DFT results

compound & symmetry & system & functional & remark & result \\
\hline
Cu₃Ni₃Sb₂ & P-4m2 & germanium substituting for antimony (Ge_Sb) (next to 8 Cu and 4 Ni), 1 out of 8 & PET-MAD-S 1.6 (machine-learned potential) & - & ΔE_sub -0.34 eV \\
ordered InSbS₁.₅Te₁.₅ & Cm & nanosheet, 2-layer slab & PET-OMat-S+D3(BJ) (machine-learned potential) & - & cleavage energy 0.35 J/m2 \\
YLuTa2O8 & P2 & Ti substituting for Ta (site 2 of 2), 1 in 4 & GGA-PBEsol & - & lattice parameter a 5.041 Å; length of lattice vector b 5.331 Å; cell parameter along the c axis 5.245 Å; average bond length at the dopant site (6 nearest neighbors) 2.020 Å; ΔV/V (per-atom volumes) -1.269 % \\
GeSi13 & R3m & neutral Si vacancy (site 9 of 13), 42-atom cell & GGA-PBE & doubtful & net magnetic moment of the simulation cell (spin only) 0.117 Bohr magnetons; largest local magnetic moment (spin contribution) 0.013 Bohr magnetons \\
zinc-blende gallium(III) antimonide & F-43m & - & PBE+D3 & - & mean atomic volume 29.8 Å3/atom \\
AlAs₃GaIn & - & (100)-oriented slab, thickness ≈ 8 Å, indexed as {100} in the underlying tetragonal cell & GGA-PBEsol & - & E_vac − E_CBM 4.10 eV \\
OsSe2 & Pa-3 & - & r²SCAN & doubtful & density of states within about 0.4 eV of the Fermi energy 0.057 states/eV per atom \\
fluorite-type PtSn₂ & Fm-3m & (111)-oriented surface, film 3.8 angstroms in thickness & DFT-LDA & - & workfunction 4.28 eV \\
MoN₂Ti & P-3m1 & (10-10)-oriented surface, film 9.8 angstroms in thickness & PET-OMAD-S (machine-learned potential) & - & surface formation energy 1.82 J/m2 \\
L10 PdPt & - & iron substituting for platinum (Fe_Pt), 12.5% Fe doping, -0.75% biaxial strain in the (001) plane & GGA-PBE & - & lattice parameter a 2.772 Å; cell parameter along the c axis 3.962 Å; average bond length at the dopant site (12 nearest neighbors) 2.755 Å; ΔV/V (per-atom volumes) -0.597 % \\
MoTiC2 & P-6m2 & (11-20) surface, 5.4 Å film & RPBE & doubtful: the cells may differ in a second way, such as a distortion that only some of them made, so their differences needn't come from the stated change & workfunction 3.93 eV \\
sodium yttrium chloride & R-3 & - & HSE06@PBE & - & theoretical band gap Eg 7.00 eV \\